DFT results

| Formula | Symmetry | Case | measured | Method | Remark | Result |
|---|---|---|---|---|---|---|
| Hg1 Pb3 S4 | P-43m, #215 | - | - | HSE06 hybrid DFT | - | formation enthalpy -0.30 eV per atom |
| Ni2 Ta3 | I4/mmm, #139 | - | - | DFT (PBEsol) | without LO-TO splitting | highest phonon wavenumber at q = 0 (without LO–TO splitting) 221 cm-1 |
| C1 La1 Si2 Ti2 | P4/mmm, #123 | - | - | HSE06 hybrid DFT | - | calculated band gap 0.00 eV |
| Mg1 Rh1 Zr2 | P4mm, #99 | uniaxially strained by +0.5% along [110] | - | DFT (PBEsol) | - | softest optical mode frequency at q = 0 (negative if unstable) 127.0 cm-1 |
| La1 N6 W2 Y1 | Amm2, #38 | - | - | PET-OMAD-S+D3(BJ) (machine-learned potential) | - | atomic volume 13.9 Å^3/atom |
| ordered CdSe0.5S0.5 | Cmmm, #65 | - | - | MACE-MPA-0 (machine-learned potential) | - | energy of mixing ΔE_mix (reference states: CdS and CdSe, both in space group P42/mnm) 0.667 meV/atom |
| Ti3WAl4 | C2/m | - | - | PET-OMAD-S (machine-learned potential) | - | B0 131 GPa |
| K2Ca2BiAs | P4mm | +1.5% biaxial strain in the (001) plane | - | DFT (PBEsol) | doubtful | ε∞ (isotropic average) 6.685; polarization-averaged long-wavelength refractive index 2.586 |
| Ga1 Li1 S2 | P-4m2, #115 | - | Ga1 Li1 S2 (Pna21): density 2.94 g/cm³ (calculated X-ray density) | r2SCAN meta-GGA | - | mass density 2.970 g cm⁻³; mean nearest-neighbour (NN) spacing 2.319 Å; lattice parameter along the a axis 3.704 Å; c 5.736 Å; average nearest-neighbor distance at the 4-coordinate Ga site 2.294 Å |
| Li1 Na1 O4 Pd3 | Imm2, #44 | - | - | MACE-MPA-0 (machine-learned potential) | - | B0 101 GPa |
| Sb1 Sc2 Se1 | P-6m2, #187 | - | - | r2SCAN meta-GGA | - | electron-phonon resistivity at 300 K 26.6 μΩ cm |
| Pb1 Sr4 Te5 | I4/m, #87 | - | - | HSE06 hybrid DFT | - | calculated band gap 2.38 eV |